TPSSh gives Zn<sub>2</sub>Cd<sub>2</sub>SSe<sub>2</sub>Te (#1) (remark: doubtful: it includes the strain energy of another functional's geometry) a ΔH<sub>mix</sub> relative to Zn<sub>4</sub>SSe<sub>2</sub>Te (I-4) and Cd<sub>4</sub>SSe<sub>2</sub>Te (I-4) of 3.956 meV atom⁻¹.